DFT results

Crystal	Space group	Theory	Lattice parameter a [Å]	Lattice constant c [Å]	Mass density [g/cm³]	Mean nearest-neighbour distance [Å]	Mean nearest-neighbour (NN) distance of vanadium for a coordination number of 2 [Å]
tetragonal V8Sn	I4/mmm, tetragonal	r2SCAN	9.133	3.073	6.819	2.520	2.489